Computed values

gas-phase ion-pair formation e⁻ + SnMeF3 → SnMeF2⁺ + F⁻ + e⁻; r2SCAN-D4//ωB97X-D3(BJ) (remark: not checked against measurements); reaction threshold energy from thermochemistry at 0 K 9.93 eV
dissociative (e,2e) reaction of gas-phase CF2ClI leading to neutral CF2I and the Cl⁺ ion; r2SCAN-D4//ωB97X-D3(BJ); reaction threshold energy from thermochemistry at 0 K 16.26 eV
gas-phase DEA reaction POCl2 + e⁻ → POCl⁻ + Cl; ωB97M-V//ωB97X-D3(BJ) (remark: not checked against measurements); reaction threshold energy from thermochemistry at 0 K 0.28 eV
dissociative (e,2e) ionization of gas-phase SnH2(AsH3) to AsH3⁺ and neutral SnH2; PBE0-D3(BJ)//ωB97X-D3(BJ) (remark: not checked against measurements); reaction threshold energy from thermochemistry at 0 K 10.29 eV